Computed values

A neutral nickel antisite on the tin site (Ni$_{Sn}$) in Ni$_7$Sn (Fm-3m) (in the tin-rich limit, using a cell of 32 atoms) was studied in SevenNet-0 (machine-learned potential), where its energy of formation equals 0.54 eV.